Computed values

SnWSe5 in P63mc by r2SCAN+rVV10 => ρ_calc 6.50 g/cm³, energy above the lowest-energy combination of other phases 232 meV/atom, cohesive energy Ec 3.85 eV per atom, electronic DOS g(EF) 0.11 per eV per atom
scandium thiophosphate (ScPS4) in P-1 by r2SCAN+rVV10 => ρ_calc 2.57 g/cm³, energy above the lowest-energy combination of other phases -49 meV/atom, cohesive energy Ec 4.44 eV per atom
InWO3 in P-1, no spin by DFT-r2SCAN => ρ_calc 8.66 g/cm³, cohesive energy Ec 5.60 eV per atom
NiCoS4 in P21/c by DFT-r2SCAN => ρ_calc 4.63 g/cm³, energy above the lowest-energy combination of other phases 7 meV/atom, cohesive energy Ec 3.97 eV per atom, electronic DOS g(EF) 0.16 per eV per atom